Simulation summary

When the gas-phase dissociative ionization e⁻ + Co(C2Me2)(CO)2(NO) → Co(C2Me2)(CO)2 + NO⁺ + 2 e⁻ (C2Me2: 2-butyne) is calculated with r2SCAN-D4//ωB97X-D3(BJ) (remark: not checked against measurements), the thermochemical onset at 0 K is 11.28 eV.
When the gas-phase dissociative ionization e⁻ + Y(NH2)(OEt)2 → Y(OEt)2 + NH2⁺ + 2 e⁻ is calculated with B2GP-PLYP-D3(BJ)//ωB97X-D3(BJ) (remark: not checked against measurements), the thermochemical onset at 0 K is 15.05 eV.
When the gas-phase ion-pair formation e⁻ + GaMe2(iPr-amd) → GaMe(iPr-amd)⁺ + CH3⁻ + e⁻ (iPr-amd: N,N'-diisopropylacetamidinato) is calculated with r2SCAN-D4//ωB97X-D3(BJ) (remark: not checked against measurements), the thermochemical onset at 0 K is 8.31 eV.
When the gas-phase ion-pair formation e⁻ + GeMe2(iPr) → GeMe2⁻ + iPr⁺ + e⁻ is calculated with CCSD(T)//ωB97X-D3(BJ) (remark: not checked against measurements), the thermochemical onset at 0 K is 8.71 eV.
When the gas-phase dissociative electron attachment e⁻ + CrO2H(NMe2) → CrO2(NMe2)⁻ + H is calculated with CCSD(T)//ωB97X-D3(BJ) (remark: not checked against measurements; some of this molecule's thresholds have a large triples correction), the thermochemical onset at 0 K is 0.90 eV.
We ran r2SCAN-D4//ωB97X-D3(BJ) on the gas-phase dissociative ionization e⁻ + SbCl3(NMe3) → SbCl2(NMe3)⁺ + Cl + 2 e⁻ (remark: not checked against measurements) and found that its thermochemical onset at 0 K is 9.55 eV.
When the gas-phase ion-pair formation e⁻ + GaMe2(nBu) → GaMe(nBu)⁺ + CH3⁻ + e⁻ is calculated with CCSD(T)//ωB97X-D3(BJ) (remark: not checked against measurements), the thermochemical onset at 0 K is 8.82 eV.
When the gas-phase ion-pair formation e⁻ + InF3(NHMe2) → InF2(NHMe2)⁺ + F⁻ + e⁻ is calculated with CCSD(T)//ωB97X-D3(BJ) (remark: not checked against measurements), the thermochemical onset at 0 K is 8.79 eV.
When the gas-phase dissociative ionization e⁻ + Zr(OMe)4(SMe2) → Zr(OMe)4⁺ + Me2S + 2 e⁻ is calculated with r2SCAN-D4//ωB97X-D3(BJ) (remark: not checked against measurements), the thermochemical onset at 0 K is 9.07 eV.
We ran CCSD(T)//ωB97X-D3(BJ) on the gas-phase dissociative ionization e⁻ + TiCl4(NH3) → TiCl3(NH3) + Cl⁺ + 2 e⁻ (remark: not checked against measurements; some of this molecule's thresholds have a large triples correction) and found that its thermochemical onset at 0 K is 16.22 eV.
We ran ωB97M-V//ωB97X-D3(BJ) on the gas-phase dissociative ionization e⁻ + Co(CO)2(NO)(py) → Co(CO)(NO)(py)⁺ + CO + 2 e⁻ (py: pyridine) (remark: not checked against measurements; far from the other functionals; spin-contaminated) and found that its thermochemical onset at 0 K is 7.22 eV.
We ran r2SCAN-D4//ωB97X-D3(BJ) on the gas-phase dissociative ionization e⁻ + Hf(vinyl)(NMe2)3 → Hf(vinyl)(NMe2)2 + NMe2⁺ (rearranged) + 2 e⁻ (remark: not checked against measurements) and found that its thermochemical onset at 0 K is 9.88 eV.
We ran CCSD(T)//ωB97X-D3(BJ) on the gas-phase dissociative electron attachment e⁻ + Hdmamp → (CH3)2NCH2C(CH3)2 + OH⁻ (parent molecule: 1-dimethylamino-2-methyl-2-propanol) (remark: not checked against measurements) and found that its thermochemical onset at 0 K is 2.29 eV.
We ran ωB97M-V//ωB97X-D3(BJ) on the gas-phase ion-pair formation e⁻ + Se(NEt2)(OH) → Se(OH)⁻ + NEt2⁺ (rearranged) + e⁻ (remark: not checked against measurements) and found that its thermochemical onset at 0 K is 5.56 eV.
We ran CCSD(T)//ωB97X-D3(BJ) on the gas-phase dissociative ionization e⁻ + TiH(vinyl)3 → Ti(vinyl)3⁺ + H + 2 e⁻ (remark: not checked against measurements; some of this molecule's thresholds have a large triples correction) and found that its thermochemical onset at 0 K is 8.69 eV.
When the gas-phase dissociative electron attachment e⁻ + Pt(OH)(dmap) → Pt(dmap) + OH⁻ (dmap: 1-dimethylamino-2-propoxo) is calculated with PBE0-D3(BJ)//ωB97X-D3(BJ) (remark: not checked against measurements), the thermochemical onset at 0 K is 2.39 eV.